First-principles data

At the r2SCAN + harmonic transition-state theory level, a regular O atom near the interface of amorphous Al2O3 on β-Ga2O3(-201) (1.0 Å into the amorphous Al2O3 from interface 2, total charge +1, reaction: O-H → H on another O, sought towards the channel's middle) (remark: one path at one site in one model; only H's modes are counted; no tunnelling; not checked against measurements) shows a hydrogen/deuterium rate ratio of the forward reaction at 125 °C of 3.9, a hydrogen/deuterium rate ratio of the forward reaction at 400 °C of 2.4, a reverse H/D kinetic isotope effect at 125 °C of 3.6 and a reverse H/D kinetic isotope effect at 400 °C of 2.4. At the r2SCAN + harmonic transition-state theory level, V_O defect in the interface region of a-Al2O3 on a-InGa3Zn2O8 (1.7 Å into the amorphous InGa3Zn2O8 from interface 2, total charge 0, reaction: the O vacancy + H2 → 2 H on its cations) (remark: one path at one site in one model; more than one step, with one saddle converged; only H's modes are counted; no tunnelling; not checked against measurements) shows a hydrogen/deuterium rate ratio of the forward reaction at 125 °C of 3.7, a hydrogen/deuterium rate ratio of the forward reaction at 400 °C of 2.6, a reverse H/D kinetic isotope effect at 125 °C of 2.5 and a reverse H/D kinetic isotope effect at 400 °C of 1.8. At the r2SCAN + harmonic transition-state theory level, a C3≡Si• dangling bond near the SiO2/4H-SiC(11-20) interface (0.8 Å into the 4H-SiC from interface 2, total charge 0, reaction: Si-H → bare Si + H in a nearby bond) (remark: one path at one site in one model; the bonds that change differ from those named; an end point may not be fully relaxed; a higher saddle may be missing; more than one step, with one saddle converged; only H's modes are counted; no tunnelling; the same calculation in HSE06 missed its lab check) shows a hydrogen/deuterium rate ratio of the forward reaction at 125 °C of 1.1 and a hydrogen/deuterium rate ratio of the forward reaction at 400 °C of 1.2. According to r2SCAN + harmonic transition-state theory, near-interface O vacancy in SiO2/GaN(1-100) (0.7 Å into the amorphous SiO2 from interface 1, total charge +1, reaction: H in the O vacancy → the vacancy + H on a nearby anion) (remark: one path at one site in one model; only H's modes are counted; no tunnelling; not checked against measurements) has a hydrogen/deuterium rate ratio of the forward reaction at 125 °C of 2.4, a hydrogen/deuterium rate ratio of the forward reaction at 400 °C of 1.8, a reverse H/D kinetic isotope effect at 125 °C of 4.4 and a reverse H/D kinetic isotope effect at 400 °C of 2.5. At the r2SCAN + harmonic transition-state theory level, Si_2O≡Si dangling bond near the interface in Si(001)/SiO2/HfO2 (0.6 Å into the Si from interface 1, the upper (001) face of Si against SiO2, total charge 0, reaction: Si-H → bare Si + H in a nearby bond) (remark: one path at one site in one model; only H's modes are counted; no tunnelling; the same calculation in HSE06 missed its lab check) shows a hydrogen/deuterium rate ratio of the forward reaction at 125 °C of 1.9 and a hydrogen/deuterium rate ratio of the forward reaction at 400 °C of 1.6. According to r2SCAN+rVV10 + harmonic transition-state theory, a vacant N site near the interface between a monolayer of WSe2 and its h-BN overlayer (1.9 Å into the h-BN from interface 1, total charge +2, reaction: H in the N vacancy → the vacancy + H on a nearby anion) (remark: one path at one site in one model; only H's modes are counted; no tunnelling; not checked against measurements) has a hydrogen/deuterium rate ratio of the forward reaction at 125 °C of 1.6, a hydrogen/deuterium rate ratio of the forward reaction at 400 °C of 1.5, a reverse H/D kinetic isotope effect at 125 °C of 4.6 and a reverse H/D kinetic isotope effect at 400 °C of 2.5. At the r2SCAN + harmonic transition-state theory level, an As_2O≡Ga• centre near the interface of Al2O3 on Ga-terminated GaAs(001) (0.8 Å into the GaAs from interface 1, the upper cation-terminated (001) face of GaAs against Al2O3, total charge +1, reaction: Ga-H + H in a bond of the channel → bare Ga + H2) (remark: one path at one site in one model; the bonds that change differ from those named; the reactants have a lower arrangement; only H's modes are counted; no tunnelling; not checked against measurements) shows a hydrogen/deuterium rate ratio of the forward reaction at 125 °C of 2.7 and a hydrogen/deuterium rate ratio of the forward reaction at 400 °C of 1.9. At the r2SCAN + harmonic transition-state theory level, an unsaturated bond on a Ga atom bonded to three N atoms, close to the interface of Si3N4 on the polar faces of GaN (0.6 Å into the GaN from interface 1, the Ga face, (0001), of GaN against Si3N4, total charge 0, reaction: Ga-H + H′2 → Ga-H′ + HH′) (remark: one path at one site in one model; only H's modes are counted; no tunnelling; not checked against measurements) shows a hydrogen/deuterium rate ratio of the forward reaction at 125 °C of 2.0, a hydrogen/deuterium rate ratio of the forward reaction at 400 °C of 1.7, a reverse H/D kinetic isotope effect at 125 °C of 2.0 and a reverse H/D kinetic isotope effect at 400 °C of 1.7. According to r2SCAN + harmonic transition-state theory, an N dangling bond (back-bonded to two Si) near the nitrided SiO2/Si(001) interface (1.9 Å into the amorphous SiO2 from interface 2, total charge -1, reaction: N-H + H in a bond of the channel → bare N + H2) (remark: one path at one site in one model; the bonds that change differ from those named; only H's modes are counted; no tunnelling; not checked against measurements) has a hydrogen/deuterium rate ratio of the forward reaction at 125 °C of 3.7 and a hydrogen/deuterium rate ratio of the forward reaction at 400 °C of 2.4. At the r2SCAN + harmonic transition-state theory level, ordinary Hf–O bond in the vicinity of the interface of amorphous HfO2 on amorphous InGaZn4O7 (1.7 Å into the amorphous HfO2 from interface 2, total charge 0, reaction: among the atoms of Hf-O + HF, a step that breaks In-F, Zn-F, Hf-O, Hf-O and O-H and forms Zn-O, O-H, Hf-F and Hf-F) (remark: one path at one site in one model; a more direct path may be much lower; may include a change elsewhere in the stack; only H's modes are counted, with one too many at the saddle; no tunnelling; not checked against measurements) shows a hydrogen/deuterium rate ratio of the forward reaction at 125 °C of 1.0, a hydrogen/deuterium rate ratio of the forward reaction at 400 °C of 1.0, a reverse H/D kinetic isotope effect at 125 °C of 1.2 and a reverse H/D kinetic isotope effect at 400 °C of 1.1. At the r2SCAN + harmonic transition-state theory level, O vacancy in the vicinity of the a-InGaZnO4/a-SiO2 interface (model no. 2) (5.3 Å into the amorphous SiO2 from interface 2, total charge 0, reaction: Si-Si + H2 → Si-H + H-Si) (remark: one path at one site in one model; may include a change elsewhere in the stack; only H's modes are counted; no tunnelling; not checked against measurements) shows a hydrogen/deuterium rate ratio of the forward reaction at 125 °C of 1.7, a hydrogen/deuterium rate ratio of the forward reaction at 400 °C of 1.9, a reverse H/D kinetic isotope effect at 125 °C of 2.8 and a reverse H/D kinetic isotope effect at 400 °C of 2.0. According to r2SCAN + harmonic transition-state theory, V_O defect in the interface region of a-ZrO2 on a-SiO2 (0.3 Å into the amorphous ZrO2 from interface 1, total charge +2, reaction: H in the O vacancy + H on a nearby anion → the vacancy + H2) (remark: one path at one site in one model; the reactants have a lower arrangement; only H's modes are counted; no tunnelling; not checked against measurements) has a hydrogen/deuterium rate ratio of the forward reaction at 125 °C of 4.0 and a hydrogen/deuterium rate ratio of the forward reaction at 400 °C of 2.5. At the r2SCAN + harmonic transition-state theory level, a regular O atom near the interface of amorphous HfO2 on amorphous InGaZnO4 (5.7 Å into the amorphous HfO2 from interface 1, total charge +1, reaction: O-H → H on another O, sought towards the channel's middle) (remark: one path at one site in one model; an end point may not be fully relaxed; only H's modes are counted; no tunnelling; not checked against measurements) shows a hydrogen/deuterium rate ratio of the forward reaction at 125 °C of 3.8, a hydrogen/deuterium rate ratio of the forward reaction at 400 °C of 2.3, a reverse H/D kinetic isotope effect at 125 °C of 3.8 and a reverse H/D kinetic isotope effect at 400 °C of 2.4. At the r2SCAN+rVV10 + harmonic transition-state theory level, near-interface V_O, amorphous HfO2 on 1L WSe2 (2.5 Å into the amorphous HfO2 from interface 1, total charge +1, reaction: H in the O vacancy → the vacancy + H on a nearby anion) (remark: one path at one site in one model; only H's modes are counted; no tunnelling; not checked against measurements) shows a hydrogen/deuterium rate ratio of the forward reaction at 125 °C of 1.6, a hydrogen/deuterium rate ratio of the forward reaction at 400 °C of 1.5, a reverse H/D kinetic isotope effect at 125 °C of 4.3 and a reverse H/D kinetic isotope effect at 400 °C of 2.5. At the r2SCAN + harmonic transition-state theory level, V_O defect in the interface region of a-HfO2 on a-InGa3Zn2O8 (0.9 Å into the amorphous HfO2 from interface 2, total charge +2, reaction: H in the O vacancy + H on a nearby anion → the vacancy + H2) (remark: one path at one site in one model; only H's modes are counted; no tunnelling; not checked against measurements) shows a hydrogen/deuterium rate ratio of the forward reaction at 125 °C of 3.1, a hydrogen/deuterium rate ratio of the forward reaction at 400 °C of 2.1, a reverse H/D kinetic isotope effect at 125 °C of 2.1 and a reverse H/D kinetic isotope effect at 400 °C of 2.0. According to r2SCAN + harmonic transition-state theory, V_O defect in the interface region of a-Al2O3 on a-SiO2 (0.9 Å into the amorphous SiO2 from interface 1, total charge 0, reaction: Si-Si + H2 → Si-H + H-Si) (remark: one path at one site in one model; only H's modes are counted; no tunnelling; not checked against measurements) has a hydrogen/deuterium rate ratio of the forward reaction at 125 °C of 1.5, a hydrogen/deuterium rate ratio of the forward reaction at 400 °C of 1.8, a reverse H/D kinetic isotope effect at 125 °C of 2.6 and a reverse H/D kinetic isotope effect at 400 °C of 1.9. According to r2SCAN + harmonic transition-state theory, a regular O atom near the interface of amorphous Al2O3 on amorphous In3GaZn2O8 (1.1 Å into the amorphous In3GaZn2O8 from interface 1, total charge +1, reaction: O-H → H on another O, sought towards the channel's middle) (remark: one path at one site in one model; may include a change elsewhere in the stack; only H's modes are counted; no tunnelling; not checked against measurements) has a hydrogen/deuterium rate ratio of the forward reaction at 125 °C of 3.4, a hydrogen/deuterium rate ratio of the forward reaction at 400 °C of 2.3, a reverse H/D kinetic isotope effect at 125 °C of 3.5 and a reverse H/D kinetic isotope effect at 400 °C of 2.3. At the r2SCAN + harmonic transition-state theory level, a regular Si-Si bond near the interface of SiO2 on relaxed Si0.25Ge0.75(001) (0.7 Å into the Si0.25Ge0.75 from interface 2, total charge 0, reaction: Si-Si + H2 → Si-H + H-Si) (remark: one path at one site in one model; a route with other bond changes is lower; only H's modes are counted; no tunnelling; not checked against measurements) shows a hydrogen/deuterium rate ratio of the forward reaction at 125 °C of 2.9, a hydrogen/deuterium rate ratio of the forward reaction at 400 °C of 2.3, a reverse H/D kinetic isotope effect at 125 °C of 2.3 and a reverse H/D kinetic isotope effect at 400 °C of 1.8. At the r2SCAN+rVV10 + harmonic transition-state theory level, an O vacancy near the interface of amorphous Al2O3 on SnO(001) (2.7 Å into the SnO from interface 1, total charge +1, reaction: H in the O vacancy → the vacancy + H on a nearby anion) (remark: one path at one site in one model; only H's modes are counted; no tunnelling; not checked against measurements) shows a hydrogen/deuterium rate ratio of the forward reaction at 125 °C of 1.5, a hydrogen/deuterium rate ratio of the forward reaction at 400 °C of 1.4, a reverse H/D kinetic isotope effect at 125 °C of 5.4 and a reverse H/D kinetic isotope effect at 400 °C of 2.8. According to r2SCAN + harmonic transition-state theory, a Si dangling bond (backed by three Si, a centre of the Pb family) near the interface of SiO2 on Si0.75Ge0.25(110) strained to the silicon lattice (0.9 Å into the Si0.75Ge0.25 from interface 1, total charge 0, reaction: Si• + HF → Si-F + H) (remark: one path at one site in one model; the released atom ends up bonded, not free; only H's modes are counted; no tunnelling; not checked against measurements) has a hydrogen/deuterium rate ratio of the forward reaction at 125 °C of 6.6, a hydrogen/deuterium rate ratio of the forward reaction at 400 °C of 2.9, a reverse H/D kinetic isotope effect at 125 °C of 2.2 and a reverse H/D kinetic isotope effect at 400 °C of 1.7. According to r2SCAN + harmonic transition-state theory, Si dangling bond with two N and one O back bonds near the Si(001)/Si4O5N2 interface (1.9 Å into the amorphous Si4O5N2 from interface 1, total charge 0, reaction: Si-H → bare Si + H on a nearby anion) (remark: one path at one site in one model; only H's modes are counted; no tunnelling; not checked against measurements) has a hydrogen/deuterium rate ratio of the forward reaction at 125 °C of 2.4, a hydrogen/deuterium rate ratio of the forward reaction at 400 °C of 1.8, a reverse H/D kinetic isotope effect at 125 °C of 4.1 and a reverse H/D kinetic isotope effect at 400 °C of 2.5. At the r2SCAN + harmonic transition-state theory level, V_O defect in the interface region of a-Al2O3 on a-InGaZn4O7 (1.0 Å into the amorphous InGaZn4O7 from interface 1, total charge +2, reaction: H in the O vacancy + H on a nearby anion → the vacancy + H2) (remark: one path at one site in one model; only H's modes are counted; no tunnelling; not checked against measurements) shows a hydrogen/deuterium rate ratio of the forward reaction at 125 °C of 3.2, a hydrogen/deuterium rate ratio of the forward reaction at 400 °C of 2.1, a reverse H/D kinetic isotope effect at 125 °C of 1.6 and a reverse H/D kinetic isotope effect at 400 °C of 1.8. At the r2SCAN + harmonic transition-state theory level, a Ge dangling bond (backed by three Ge) near the interface of Al2O3 on Ge(001) (0.7 Å into the Ge from interface 1, the upper (001) face of Ge against Al2O3, total charge 0, reaction: Ge-H → bare Ge + H in a nearby bond) (remark: one path at one site in one model; the bonds that change differ from those named; may include a change elsewhere in the stack; more than one step, with one saddle converged; only H's modes are counted; no tunnelling; not checked against measurements) shows a hydrogen/deuterium rate ratio of the forward reaction at 125 °C of 2.2, a hydrogen/deuterium rate ratio of the forward reaction at 400 °C of 1.8, a reverse H/D kinetic isotope effect at 125 °C of 2.1 and a reverse H/D kinetic isotope effect at 400 °C of 1.7. At the r2SCAN + harmonic transition-state theory level, a Ga DB (As_2O back-bonded) near Al2O3/In0.5Ga0.5As(001) with cation termination (0.5 Å into the In0.5Ga0.5As from interface 1, the upper cation-terminated (001) face of In0.5Ga0.5As against Al2O3, total charge -1, reaction: Ga-H + H in a bond of the channel → bare Ga + H2) (remark: one path at one site in one model; the bonds that change differ from those named; only H's modes are counted, with one too many at the saddle; no tunnelling; not checked against measurements) shows a hydrogen/deuterium rate ratio of the forward reaction at 125 °C of 0.9, a hydrogen/deuterium rate ratio of the forward reaction at 400 °C of 0.9, a reverse H/D kinetic isotope effect at 125 °C of 1.4 and a reverse H/D kinetic isotope effect at 400 °C of 1.3. According to r2SCAN + harmonic transition-state theory, V_O near the GeO2/Ge(001) interface (5.1 Å into the amorphous GeO2 from interface 2, total charge 0, reaction: Ge-Ge + H2 → Ge-H + H-Ge) (remark: one path at one site in one model; may include a change elsewhere in the stack; only H's modes are counted; no tunnelling; not checked against measurements) has a hydrogen/deuterium rate ratio of the forward reaction at 125 °C of 1.5, a hydrogen/deuterium rate ratio of the forward reaction at 400 °C of 1.6, a reverse H/D kinetic isotope effect at 125 °C of 1.6 and a reverse H/D kinetic isotope effect at 400 °C of 1.4. At the r2SCAN + harmonic transition-state theory level, V_O defect in the interface region of a-HfO2 on a-In3GaZn2O8 (1.2 Å into the amorphous In3GaZn2O8 from interface 1, total charge +1, reaction: H in the O vacancy → the vacancy + H on a nearby anion) (remark: one path at one site in one model; only H's modes are counted; no tunnelling; not checked against measurements) shows a hydrogen/deuterium rate ratio of the forward reaction at 125 °C of 1.7 and a hydrogen/deuterium rate ratio of the forward reaction at 400 °C of 1.5. At the r2SCAN + harmonic transition-state theory level, V_O near the amorphous-Al2O3/ZnO(11-20) interface (0.5 Å into the ZnO from interface 1, total charge +1, reaction: H in the O vacancy → the vacancy + H on a nearby anion) (remark: one path at one site in one model; only H's modes are counted; no tunnelling; not checked against measurements) shows a hydrogen/deuterium rate ratio of the forward reaction at 125 °C of 1.5, a hydrogen/deuterium rate ratio of the forward reaction at 400 °C of 1.4, a reverse H/D kinetic isotope effect at 125 °C of 4.8 and a reverse H/D kinetic isotope effect at 400 °C of 2.6. At the r2SCAN + harmonic transition-state theory level, a regular O atom near the interface of amorphous Al2O3 on amorphous InGaZnO4 (2.4 Å into the amorphous InGaZnO4 from interface 1, total charge +1, reaction: O-H → H on another O, sought towards the channel's middle) (remark: one path at one site in one model; may include a change elsewhere in the stack; an end point may not be fully relaxed; only H's modes are counted, with one too many at the saddle; no tunnelling; not checked against measurements) shows a hydrogen/deuterium rate ratio of the forward reaction at 125 °C of 1.1 and a hydrogen/deuterium rate ratio of the forward reaction at 400 °C of 1.1. At the r2SCAN + harmonic transition-state theory level, an unsaturated bond on a Ga atom bonded to three N atoms, close to the interface of SiO2 on the polar faces of Al0.25Ga0.75N (0.6 Å into the Al0.25Ga0.75N from interface 1, the metal face, (0001), of Al0.25Ga0.75N against SiO2, total charge 0, reaction: Ga• + H2 → Ga-H + H) (remark: one path at one site in one model; the H2 is bound to the site; the released atom ends up bonded, not free; only H's modes are counted; no tunnelling; not checked against measurements) shows a hydrogen/deuterium rate ratio of the forward reaction at 125 °C of 4.8, a hydrogen/deuterium rate ratio of the forward reaction at 400 °C of 2.7, a reverse H/D kinetic isotope effect at 125 °C of 6.2 and a reverse H/D kinetic isotope effect at 400 °C of 2.9. According to r2SCAN + harmonic transition-state theory, an N DB with two Si back bonds near the Si3N4/Al0.25Ga0.75N interfaces on the polar faces (2.4 Å into the amorphous Si3N4 from interface 2, the N face, (000-1), of Al0.25Ga0.75N against Si3N4, total charge 0, reaction: N• + H2 → N-H + H) (remark: one path at one site in one model; an end point may not be fully relaxed; only H's modes are counted; no tunnelling; not checked against measurements) has a hydrogen/deuterium rate ratio of the forward reaction at 125 °C of 4.1 and a hydrogen/deuterium rate ratio of the forward reaction at 400 °C of 2.6. At the r2SCAN + harmonic transition-state theory level, an O vacancy near the interface of monoclinic HfO2(001) on amorphous SiO2 (6.0 Å into the amorphous SiO2 from interface 1, total charge 0, reaction: Si-Si + H2 → Si-H + H-Si) (remark: one path at one site in one model; an end point may not be fully relaxed; the path dips below its start; the reactants have a lower arrangement; only H's modes are counted; no tunnelling; not checked against measurements) shows a hydrogen/deuterium rate ratio of the forward reaction at 125 °C of 1.7 and a hydrogen/deuterium rate ratio of the forward reaction at 400 °C of 1.9. According to r2SCAN + harmonic transition-state theory, a Ga dangling bond back-bonded to three N atoms near the Al2O3/Al0.25Ga0.75N(0001) interface (0.9 Å into the Al0.25Ga0.75N from interface 1, the Ga face, (0001), of Al0.25Ga0.75N against Al2O3, total charge 0, reaction: Ga• + HF → Ga-F + H) (remark: one path at one site in one model; the released atom ends up bonded, not free; the reactants have a lower arrangement; only H's modes are counted; no tunnelling; not checked against measurements) has a hydrogen/deuterium rate ratio of the forward reaction at 125 °C of 4.3 and a hydrogen/deuterium rate ratio of the forward reaction at 400 °C of 2.4.